Computed values

crystal & symmetry & system & method & remark & result \\
\hline
amorphous gallium-zinc oxide (1:5 Ga:Zn) & - & Zn atom (with a share of the trapped electrons; neighbours O at 1.99, 2.01 and 2.13 Å; nearest metal Zn at 2.48 Å; 1.72 Å from the defect) at an O vacancy holding one H (charge -1; as H on metal; the missing O was bonded to 4 Zn; nearest metals Zn at 1.6 Å, Zn at 1.7 Å, Zn at 1.7 Å, Zn at 2.2 Å and Zn at 3.5 Å) & r²SCAN & not checked against measurements; a learned potential made the glass; metals trap two of the electrons, and in HSE06 such forms are almost never as stable as charge +1; without the cell's charged background, about 0.2 eV higher per unit of positive charge; with the core hole its sign may differ & initial-state Zn 1s core-level shift (CLS) from the mean Zn binding energy in the defect-free film 0.88 eV; Zn 1s binding energy shift without final-state effects, relative to the same atom in the absence of the defect 0.62 eV \\
amorphous SiO$_2$ with 4.1 OH/nm² & - & reaction O-SiMe2(NMe2)* + H2O → O-SiMe2(OH)* + HNMe2 (co-reactant's ligand exchange; following O-H* + SiMe2(NMe2)2 → O-SiMe2(NMe2)* + HNMe2; the grafted Si is bonded to one O of the surface), 1.45 nm² cell & HSE06-D3(BJ)//r²SCAN+rVV10 & r2SCAN+rVV10 missed its lab check on barriers; a higher saddle may lie on the way; one patch of a glass that a learned potential made; the saddle covers only a later part of the step & highest minimum-to-saddle barrier 0.81 eV; transition-state energy relative to the separated reactants 0.24 eV \\
loss of one H atom from adsorbed Rh(CH$_2$CHCH$_2$)$_3$ to the Rh(111) surface, leaving Rh(CH$_2$CHCH$_2$)$_2$(CH$_2$CHCH)* and H*, at a hydrogen precoverage of 5.1 atoms per nm² & - & 1.57 nm² cell & harmonic transition-state theory on rev-vdW-DF2 & this method missed its lab check on clean surfaces' barriers; the barrier may be far too high, as the path may not begin at the reactant's lowest pose; the barrier may be too low, as DFT didn't follow the whole path; may be too fast, as any rise to the separated fragments isn't counted & lg(k$_{fwd}$/s⁻¹) at 200 °C 2.5; lg(k$_{fwd}$/s⁻¹) at 300 °C 4.4; lg(k$_{fwd}$/s⁻¹) at 400 °C 5.8 \\
surface reaction cyclo[CCHCHCHCH](a) → CHCHCHCHC(a) on the Pt(111) facet & - & - & r²SCAN+rVV10//rev-vdW-DF2 & not checked against measurements & reaction energy for separately adsorbed reactants and products -0.66 eV \\
reaction Ru(PhEt)* → Ru(cyclo[C(CH2CH2)CHCHCHCHCH])* + H* on Ru(10-15) precovered with 13.3 O per nm² & - & 1.35 nm² cell, PhEt: ethylbenzene & rev-vdW-DF2 & this method missed its lab check on clean surfaces' barriers; the surface itself rearranges; the search may have missed a lower arrangement of the layer; it binds differently on the clean surface & coverage-induced shift of the transition-state energy from its clean-surface value, both relative to the gas phase 3.41 eV \\
Al3Sc & Pm-3m & L12 structure, in biaxial tension in (100), equal strains in the plane, free along its normal & GGA-PBEsol & - & true stress averaged over the two in-plane directions at ε$_{biax}$ = 0.8% 1.68 GPa; true stress averaged over the two in-plane directions at ε$_{biax}$ = 2% 3.95 GPa; true stress averaged over the two in-plane directions at ε$_{biax}$ = 4% 7.03 GPa; true stress averaged over the two in-plane directions at ε$_{biax}$ = 6% 9.30 GPa; true stress averaged over the two in-plane directions at ε$_{biax}$ = 8% 10.9 GPa \\
clean InP(110) surface with an adsorbed Zn_2 cluster & - & unreacted with the surface & r²SCAN+rVV10 & this method missed its lab check & ΔE(upright or heaped − flat-lying) 0.55 eV \\
β-gallium sesquioxide & - & rhenium atom occupying a gallium lattice site, charge +3, spin 1/2, on the Ga site with 6 O at a mean 2.00 Å, about Cs symmetry, nucleus: Ga with 4 O at 1.80 to 1.99 Å, 3.44 Å from the atom with the most spin & r²SCAN on HSE06 geometries & the isotropic part lacks core polarization; in a test radical the isotropic part was over 25% off the all-electron value & Fermi contact term for ⁶⁹Ga 7.90 MHz; ⁶⁹Ga anisotropic hyperfine parameter b (A∥ = a + 2b) 0.40 MHz \\